First-principles data

Within rev-vdW-DF2, a layer of fluorine atoms adsorbed on the silicon-terminated (021) face of ZrSi2 (indexed with c < a < b) (slab cell with a surface area of 0.92 nm²) (remark: the surface itself rearranges; lies above a mixture of thinner and denser layers in rev-vdW-DF2) is found to have a Φ(θ = 8.7 nm⁻²) of 5.61 eV and an average net Bader charge on each adsorbate at 8.7 nm^-2 of -0.86 e.

Within RPBE//rev-vdW-DF2, the elementary step HCOOH* + * → HCO* + OH* on Cu(111) (remark: not checked against measurements) is found to have a ΔE of reaction with adsorbates at infinite separation of 1.26 eV.